Simulation summary

m-ZrO<sub>2</sub>, F–N defect pair (F<sub>i</sub>–N<sub>O</sub>), charge -1, spin 1/2, on the O site with 3 Zr at a mean 2.09 Å, about C1 symmetry, nucleus: Zr with 6 O at 2.05 to 2.32 Å and 1 N at 2.18 Å, 2.18 Å from the atom with the most spin by DD-PBE0 on HSE06 geometries (remark: this charge is never the stable one; the isotropic part is numerically unsure by about 3 MHz; the isotropic part lacks core polarization) => ⁹¹Zr isotropic hyperfine coupling constant 8.53 MHz